Calculated properties

r²SCAN gives SrNiN3 (space group C2/m) a highest infrared-active longitudinal optical mode frequency of 1995 cm-1.
r²SCAN predicts that La2ZnPtO6 (space group P21/c) has a highest infrared-active longitudinal optical mode frequency of 639 cm-1.
r2SCAN and r2SCAN+rVV10 gives CsHgBr3 (space group P3121) a highest infrared-active longitudinal optical mode frequency of 219 cm-1.
r²SCAN predicts that wurtzite BP has a highest infrared-active longitudinal optical mode frequency of 820 cm-1. When BP (F-43m) is measured, the zone-centre LO phonon is 25 THz.